First-principles data

Calculations on Be2Si2C3 [P42/nmc] with GW (G0W0@r²SCAN) yield a theoretical energy band gap of 1.93 eV.
Calculations on Pt2 S3 Zn1 [I-4m2] with HSE06 hybrid DFT yield a theoretical energy band gap of 2.22 eV.